First-principles data

According to r2SCAN meta-GGA, an extra Al atom in amorphous SiOₓ with x = 1.75 (charge +1, mean over cells' lowest sites) (remark: the glass is a bond-switching model) has a total magnetization of 0 Bohr magnetons.
According to r2SCAN+rVV10, Au_6 cluster on the clean GaAs(110) surface (energetically best mounded or standing shape) has a minimum Au-Au interatomic distance in the cluster of 2.61 Å, a d<sub>min</sub> to surface As of 2.40 Å, a net atomic charge summed over the cluster, Bader method of -0.77 e, a Hirshfeld net spin population N↑ − N↓ of the cluster of 0.0 Bohr magnetons and a cluster adhesion energy referenced to the unrelaxed gas-phase cluster in its supported shape (positive means bound) of 6.25 eV.
According to PBE0-D3(BJ), the gas-phase reaction SiH3Me + HF → SiH3F + CH4 (remark: not checked against measurements; the barrier from the reactants' complex may be much higher) has an enthalpy of activation at 298 K (one step, relative to separated reactants) of 138.7 kJ/mol and an activation entropy at 298 K and 1 bar for a single step, relative to separated reactants of -136 J/(mol K).
At the r2SCAN+rVV10 level, single Fe atom on freestanding 1H-MoS<sub>2</sub> monolayer with one S vacancy in the top S layer (remark: not checked against measurements; assumes that the spin changes freely) shows an activation energy for passing through the sheet from above, starting from the landing site of 3.48 eV and an E<sub>a</sub> for penetration of the sheet from below, from the landing site of 2.07 eV.
At the r2SCAN on HSE06 geometries level, Li on Zn's site next to N on O's site in InGaZnO4 (P2/m) (Ga and Zn ordered in rows, charge +1, spin 1/2, on the O site with 2 Ga and 2 Zn at a mean 2.03 Å, about C1 symmetry, nucleus: In with 6 O at 2.09 to 2.28 Å, 3.02 Å from the atom with the most spin) (remark: this charge is never the stable one) shows a NQCC of ¹¹⁵In of 121 MHz and an integrated spin magnetization in the atom's Voronoi volume of 0.000 electrons.
According to HISS + transition-state theory with a kT/h prefactor, a Si dangling bond (backed by two N and one O) near the interface of Si2N2O on Si(001) (3.4 Å into the amorphous Si2N2O from interface 2, total charge 0, reaction: Si• + H2 → Si-H + H) (remark: one path at one site in one model; the released atom ends up bonded, not free; an end point may not be fully relaxed; not checked against measurements) has a log10(k<sub>forward</sub> [s⁻¹]), ZPE included, at 125 °C of 4.4 and a log10(k<sub>forward</sub> [s⁻¹]), ZPE included, at 400 °C of 8.1.
At the BEEF-vdW on rescaled rev-vdW-DF2 geometries level, B out-diffusion at the Al/Ni-terminated NiAl(110) surface (areal density 1.4 B atoms/nm², from the strongest binding site no more than 2.15 Å below the surface to the strongest one on it) (remark: not checked against measurements) shows an overall activation energy (no ZPE) of 0.13 eV.
At the r2SCAN + Landauer transport level, carbon at the Σ13 (320) symmetric tilt boundary about the [001] axis in fcc copper (interstitial solute, areal density 1.45 nm⁻²) (remark: this method missed its lab check on pure metals' clean boundaries; may not be converged) shows a change in specific resistance relative to the clean grain boundary of 0.184 fΩ m², an AR of 0.301 fΩ m², a mean probability of electron backscattering at the interface of 26.0 % and a Landauer conductance per unit area of 0.8629 ×10¹⁵ S/m².
At the B3LYP-D4/C-PCM level, the transition state in the aqueous cleavage of the Si-O bond of Si(OSiH3)2(CH3)-OSiH3 (a cluster model of a low-k organosilicate) by HCl (3 further explicit waters, etchant at 1 mol/L, its parts already together, direct path with no adduct; at this point: Si-Cl forms, Si-O breaks and 2 H transfers) shows a length of the Si–O bond to the leaving group of 2.198 Å, a magnitude of the unstable-mode frequency of 98 cm-1, a silicon–chlorine separation along the forming bond of 2.247 Å and an angle of the bond being formed to the leaving-group bond of 177 °.
According to RPBE + a wind-force scattering model, the hop of a host Al atom into an adjacent Al vacancy in AlCu (#12) (Al(2d) → Al(4i), d = 2.87 Å, Δr = (0.16, -0.5, -0.04) in fractional coordinates, final site with shortest bond to Cu of 2.43 Å, monoclinic angle β = 125°) (remark: the same calculation in r2SCAN missed its lab check) has an electromigration wind-force coefficient K, Z*<sub>wind</sub> × ρ, with j parallel to the jump vector (negative = force in the direction of electron flow) of -83 μΩ·cm.
At the transition-state theory with Eckart tunneling on PBE0-D3(BJ)//ωB97X-D3(BJ) level, the exchange reaction Si(CH<sub>3</sub>)<sub>4</sub>(g) + AlH<sub>3</sub>(g) → SiH(CH<sub>3</sub>)<sub>3</sub>(g) + AlH<sub>2</sub>(CH<sub>3</sub>)(g) (remark: not checked against measurements) shows a log10 of the high-pressure-limit rate constant (cm³ molecule⁻¹ s⁻¹) at 100 °C of -24.7, a log10 of the high-pressure-limit rate constant (cm³ molecule⁻¹ s⁻¹) at 200 °C of -22.4, a log10 of the high-pressure-limit rate constant (cm³ molecule⁻¹ s⁻¹) at 300 °C of -20.8 and a log10 of the high-pressure-limit rate constant (cm³ molecule⁻¹ s⁻¹) at 400 °C of -19.7.
At the rev-vdW-DF2 level, the reaction Mo(OH)Cl<sub>4</sub>* + H* → MoCl<sub>4</sub>* + H<sub>2</sub>O* on Si-terminated tetragonal MoSi<sub>2</sub>(112) (remark: this method missed its lab check; the surface itself rearranges; the saddle is only one stage's, and another may be higher; DFT didn't follow the whole path) shows an activation barrier from reactants adsorbed at infinite separation of 1.62 eV.